First-principles data

SG4 gives an In substitutional on Si (InSi) (next to 3 C) in Ge2SiC (#6) (on 1 of 6 sublattice sites) (remark: doubtful: the average over energy may be far from the value at the Fermi level itself, and can even change the other way) an average DOS within approximately ±0.4 eV of the Fermi level of 0.099 states/eV per atom.

DFT-r2SCAN predicts that a (100)-oriented Ni5O8 surface (#12) (thickness t = 13.5 Å) (remark: not the ground state) has a maximum site-projected spin moment of 1.569 Bohr magnetons.

DFT-PBEsol predicts that a neutral vacant Sc site (VSc) in Mg2Sc2Au2AgZn (#115) (32-atom simulation cell) has an average DOS within approximately ±0.4 eV of the Fermi level of 0.554 states/eV per atom.

MACE-MPA-0 (machine-learned potential) gives the (11-20) surface of WRuNiSi3 (R3m) (7.8 Å film) a surface formation energy of 1.59 J/m2.

DFT-HSE06 gives a (10-11)-oriented slab of SrZn2 (thickness ~14 Å, Ba replacing the outermost Sr atoms) a vacuum work function of 2.20 eV.

HISS predicts that a (100)-oriented slab of Ta4Mo (~11 Å slab cut parallel to {210} of the cubic parent structure, with Nb occupying the outermost Ta sites) has an average DOS within approximately ±0.2 eV of the Fermi level of 0.767 states/eV per atom.

DFT-HSE06 gives a (001)-oriented WRu2 surface (#141) (thickness t = 11.7 Å) a vacuum work function of 5.04 eV.

DFT-r2SCAN gives KCo2Se2 (#139) (remark: doubtful: it relaxed to a cell whose proportions differ from the given one's by over 8%) a volume of 20.8 A^3/atom.

DFT-HSE06 predicts that neutral Ge on the C site (GeC) (site 1 of 3) in GeSi2C3 (#8) (54-atom simulation cell) has a calculated largest gap near EF of 0.988 eV and a calculated HOMO-LUMO gap of 0.988 eV.

DD-RSH-CAM gives Pb8S7Se (#65) a calculated largest gap near EF of 0.578 eV and a calculated HOMO-LUMO gap of 0.578 eV.

DFT-PBEsol predicts that a (100)-oriented Sr2Ti2AsSbOF2 surface (#107) (thickness t = 8.1 Å) has a surface formation energy of 1.02 J/m2.

DFT-HSE06 gives a neutral Au vacancy in NbAuAl (I4mm) (27-atom cell, from the pure elements) (remark: doubtful: it includes the strain energy of another functional's geometry) a formation enthalpy of 1.28 eV.

rev-vdW-DF2 gives an isolated sheet of Hf2ZrSnS8 (#6) (2-layer slab) a calculated E_gap of 0.72 eV.

DFT-PBEsol predicts that Ta3Mn3Co3Al2Ga (#44) has a volume of 12.7 A^3/atom.

DFT-r2SCAN predicts that a neutral Hf vacancy in HfTiSb (P4/nmm) (24-atom cell) has an average DOS within approximately ±0.4 eV of the Fermi level of 0.683 states/eV per atom.

DFT-r2SCAN gives a Zr substitutional on W (ZrW) in NbWMn4 (#216) (on 1 of 4 sublattice sites) (remark: doubtful) a net spin magnetic moment per cell of 25.02 Bohr magnetons.

DFT (LDA) predicts that the (001) surface of Sc2Ti2Sn2N (I4/mmm) (7.4 Å film) has an average DOS within approximately ±0.2 eV of the Fermi level of 0.799 states/eV per atom.

BEEF-vdW predicts that a Ta substitutional on In (TaIn) (site 2 of 2) in 3R-InSe (on 1 of 14 sublattice sites) has a net spin magnetic moment per cell of 2.001 Bohr magnetons and a maximum site-projected spin moment of 1.065 Bohr magnetons.

SOGGA gives a (100)-oriented Ag3PTe4 surface (#31) (thickness t = 17.3 Å) an ionization potential of 4.51 eV.

rVV10 predicts that a neutral vacant S site (VS) in Pt3S4Te2 (#12) (27-atom cell, chemical potentials of the pure elements) has a formation enthalpy of 1.72 eV.

DFT-r2SCAN gives TiVRuSi2 (Pmc21) a density of 6.105 g cm⁻³, an avg. NN distance rNN of 2.426 Å, a cell parameter a of 3.734 Å, a unit cell dimension b of 6.118 Å, a lattice parameter c of 6.098 Å and an average nearest-neighbor distance around Ti (CN = 15) of 2.882 Å.

rev-vdW-DF2 predicts that NaTaOCl4 (#12) has an E_form of -1.95 eV per atom.

r²SCAN+SOC predicts that a (100)-oriented Ta2WTiC4 surface (#119) (thickness t = 4.4 Å) (remark: doubtful) has an average DOS within approximately ±0.2 eV of the Fermi level of 0.342 states/eV per atom.

vdW-DF-cx gives a (100)-oriented HfVO4 surface (#12) (thickness t = 12.1 Å) a net magnetic moment μ of 0.17 Bohr magnetons per atom.

rMS-RPBEl predicts that a (001)-oriented LuVO3 perovskite surface (thickness t = 5.1 Å) has a maximum site-projected spin moment of 1.809 Bohr magnetons.

HSE12s+SOC predicts that In8Al4P6Sb3As3 (#8) has a calculated E_gap of 0.54 eV.

DFT-PBEsol gives ZnInPS (#160) an electron effective mass of 0.11 m₀.

DFT-PBEsol gives a (101)-oriented La4Sc surface (#139) (thickness t = 10.7 Å) a surface formation energy of 1.02 J/m2.

DFT (LDA) gives a (100)-oriented Ag5Se2S surface (#44) (thickness t = 8.8 Å) (remark: doubtful: it includes the strain energy of another functional's geometry) a surface formation energy of 0.38 J/m2.

r²SCAN+D3(BJ)-ATM predicts that a Br substitutional on Se (BrSe) (site 1 of 2) in MgAg2SiSSe3 (#8) (on 1 of 12 sublattice sites) has a net spin magnetic moment per cell of 1 Bohr magnetons and a maximum site-projected spin moment of 0.260 Bohr magnetons.

DFT-r2SCAN gives GaSiSn2Bi2 (Pm) a volume of 26.8 A^3/atom.

DFT-PBEsol predicts that a neutral vacant C site (VC) (site 3 of 3) in Ti3Ta2Al2C3 (#160) (40-atom simulation cell) has an average DOS within approximately ±0.4 eV of the Fermi level of 0.434 states/eV per atom.